{"compound": "bare W(110) versus amorphous Si3N4 with 4.3 NH2 and 4.3 NH per nm²", "system": "initial uptake of bis(cyclopentadienyl)dimethylhafnium after the inhibitor trimethoxy(propyl)silane (100 Pa; a full layer wherever it stays), precursor at 10 Pa", "method": "transition-state theory on optB88-vdW//r2SCAN+rVV10 (no better than guessing on published processes)", "remark": "r2SCAN+rVV10 missed its lab check on sticking probabilities; first steps on ideal surfaces, not a film's selectivity; one patch of a glass that a learned potential made; the limits are for a further step that takes 1 s or no time; the slab has a lower form; this approach missed its lab check on selectivity", "lower limit of log10 r_uptake(W(110)) − log10 r_uptake(Si3N4) at 150 °C": -10.2, "upper limit of log10 of the uptake rate on W(110) over that on Si3N4 at 150 °C": -7.6}